{"formula": "Al1 Co1 Ge1", "sg": "P21/m", "xc": "DFT (r2SCAN)", "density [g/cm³]": 6.10, "energy relative to competing phases [meV/atom]": 165, "electronic density of states at the Fermi level N(EF) [per eV per atom]": 0.55}
{"formula": "manganese diphosphide", "sg": "Pnnm", "xc": "DFT (r2SCAN)", "density [g/cm³]": 4.77, "energy relative to competing phases [meV/atom]": 46, "E_coh per atom [eV atom⁻¹]": 3.73, "electronic density of states at the Fermi level N(EF) [per eV per atom]": 0.31}
{"formula": "Ca3 Ni8 Y1", "sg": "R3m", "xc": "DFT (LDA)", "density [g/cm³]": 6.67, "energy relative to competing phases [meV/atom]": 2, "electronic density of states at the Fermi level N(EF) [per eV per atom]": 1.22}
{"formula": "chalcopyrite MgSnP2", "xc": "DFT (r2SCAN)", "density [g/cm³]": 3.40, "energy relative to competing phases [meV/atom]": -10, "E_coh per atom [eV atom⁻¹]": 3.35}